ωB97M-V/SMD//B3LYP-D4 run on TS2 of the aqueous Zr(OH)₂F-OZr(OH)₃ + F⁻ reaction (Zr–O cleavage, cluster model of ZrO₂), 3 further explicit waters, etchant at 1 mol/L, a path on which the metal first binds the new group; at this point: Zr-O breaks finished: Zr-O WBO (bond to leaving group) = 0.05, intrinsic atomic orbital (IAO) charge on the Zr center = 1.84 e, leaving O atom charge (IAO) = -0.90 e